Calculated properties

| compound | symmetry | system | theory | remark | result |
|---|---|---|---|---|---|
| antiferrodistortive strontium titanium trioxide | - | Na substitutional on Sr next to a Na substitutional on Sr, charge -1, spin 1/2, about C1 symmetry, nucleus: Sr with 12 O at 2.59 to 2.93 Å, 2.79 Å from the atom with the most spin | HSE06 hybrid DFT | this charge is never the stable one; some of the distortion may be the host's own | CQ(⁸⁷Sr) -8.73 MHz; asymmetry parameter of the electric-field-gradient (EFG) tensor 0.30; net unpaired spin inside the atomic Voronoi polyhedron -0.003 electrons; local s-channel spin population (PAW-sphere projection) -0.002 electrons; Nd↑ − Nd↓ in the atom's PAW sphere -0.002 electrons |
| monoclinic hafnium(IV) oxide | P21/c | N substitutional on O next to a Sr substitutional on Hf, charge +2, spin 1/2, on the O site with 3 Hf at a mean 2.08 Å, about C1 symmetry, nucleus: Sr with 7 O at 2.27 to 3.03 Å and 1 N at 2.99 Å, part of the defect, 2.99 Å from the atom with the most spin | HSE06 hybrid DFT | - | CQ(⁸⁷Sr) 135 MHz; asymmetry parameter of the electric-field-gradient (EFG) tensor 0.74; net unpaired spin inside the atomic Voronoi polyhedron 0.001 electrons |
| β-Ga2O3 | C2/m | Sr on Ga's site, charge +2, spin 3/2, on the Ga site with 6 O at a mean 2.00 Å, about Cs symmetry, nucleus: Sr with 7 O at 2.33 to 2.76 Å, part of the defect, 2.38 Å from the atom with the most spin | DD-PBE0 on HSE06 geometries | a lower, rearranged state exists; a state with opposed spins is lower; the ground state is unsure | CQ(⁸⁷Sr) -40.1 MHz; net unpaired spin inside the atomic Voronoi polyhedron 0.018 electrons |
| monoclinic zirconium(IV) oxide | - | Ge substitutional on Zr next to a Sr substitutional on Zr, charge -1, spin 1/2, about C1 symmetry, nucleus: Sr with 7 O at 2.29 to 2.57 Å, part of the defect, 4.45 Å from the atom with the most spin | r2SCAN on HSE06 geometries | this charge is never the stable one; the sign means little, as η is near 1 | CQ(⁸⁷Sr) -86.4 MHz |